DFT results

the AlMo (110) surface (space group Fd-3m) (6.5 Å film) was studied in EAM (force field), where its specific surface energy equals 1.38 J/m². the rock-salt SeSn (001) surface (space group Fm-3m) (14.9 Å film) was studied in MS1, where its specific surface energy equals 0.19 J/m². The (100) surface of TlIn4I5 (space group Immm) (9.6 Å film) was studied in WC (remark: doubtful: it includes the strain energy of another functional's geometry), where its specific surface energy equals 0.17 J/m². Within HSE06, the (010) surface of InAuAs2 (space group C2/m) (3.7 Å film) (remark: doubtful: it includes the strain energy of another functional's geometry) is found to have a specific surface energy of 0.44 J/m². Within PET-OMAD-S (machine-learned potential), the (11-20) surface of Cd2HgSe2Te (space group P3m1) (8.8 Å film) is found to have a specific surface energy of 0.24 J/m². The (010) surface of RuNi4 (space group Immm) (5.3 Å film) was studied in PET-OMat-S (machine-learned potential), where its specific surface energy equals 2.48 J/m². The (001) surface of MoNi2 (space group I4/mmm) (16.1 Å film) was studied in vdW-DF3-opt1, where its specific surface energy equals 2.53 J/m². Within HSE03+SOC, the PtSrZn (010) surface (space group Pnma) (8.9 Å film) (remark: doubtful: it includes the strain energy of another functional's geometry) is found to have a specific surface energy of 0.86 J/m². the AsIn$_{2}$Pd$_{3}$ (100) surface (space group Cmc2$_{1}$) (11.6 Å film) was studied in SevenNet-l3i5 (machine-learned potential), where its specific surface energy equals 0.68 J/m². Within PBEsol, a (100) slab of GdGe2Pt2 (space group P4/nmm) (film thickness 8.5 Å) is found to have a specific surface energy of 1.17 J/m². Within HSE06, the CuFe$_{2}$Pd$_{6}$ (001) surface (space group Fmmm) (11.6 Å film) (remark: doubtful: it includes the strain energy of another functional's geometry) is found to have a specific surface energy of 1.58 J/m². Within r2SCAN, the (100) surface of Sr2HfSnO6 (space group I4/m) (11.4 Å film) is found to have a specific surface energy of 1.41 J/m². The (100) surface of Au3Cu (space group I4/mmm) (7.9 Å film) was studied in LDA (remark: doubtful: it includes the strain energy of another functional's geometry), where its specific surface energy equals 1.82 J/m². The (10-10) surface of HfZr2C3 (space group P-3m1) (14.2 Å film) was studied in MACE-MPA-0 (machine-learned potential), where its specific surface energy equals 3.43 J/m². Within r²SCAN+rVV10, the Pb$_{4}$SeSnTe$_{4}$ (11-20) surface (space group R-3m) (6.7 Å film) is found to have a specific surface energy of 0.61 J/m². Within SevenNet-0 (machine-learned potential), the NiY$_{2}$Zn (110) surface (space group P4/mmm) (7.2 Å film) is found to have a specific surface energy of 0.85 J/m². the CoIr$_{2}$Ru$_{2}$ (11-20) surface (space group R3m) (5.3 Å film) was studied in MACE-MPA-0 (machine-learned potential), where its specific surface energy equals 2.75 J/m². The (100) surface of Ga3AlBAs5 (space group Imm2) (7.7 Å film) was studied in MACE-MPA-0+D3(BJ) (machine-learned potential), where its specific surface energy equals 0.76 J/m². the Ni$_{4}$PdSc$_{5}$ (110) surface (space group P4/mmm) (6.7 Å film) was studied in AM05 (remark: doubtful: it includes the strain energy of another functional's geometry), where its specific surface energy equals 1.59 J/m². Within HSE06, the As$_{2}$SrZn$_{2}$ (100) surface (space group I4/mmm) (8.0 Å film) is found to have a specific surface energy of 0.74 J/m². Within LDA, the (010) surface of BeZn2S3 (space group Imm2) (21.9 Å film) (remark: doubtful: it includes the strain energy of another functional's geometry) is found to have a specific surface energy of 0.68 J/m². Within r2SCAN, the TiZn$_{6}$ (0001) surface (space group R-3m) (6.9 Å film) is found to have a specific surface energy of 1.18 J/m². the Cu$_{2}$MgY (110) surface (space group Fm-3m) (4.6 Å film) was studied in r²SCAN+D3(BJ)+SOC, where its specific surface energy equals 1.36 J/m². Within HSE06, the CuGaPt$_{2}$Sr (100) surface (space group I-4m2) (4.2 Å film) (remark: doubtful: it includes the strain energy of another functional's geometry) is found to have a specific surface energy of 1.02 J/m².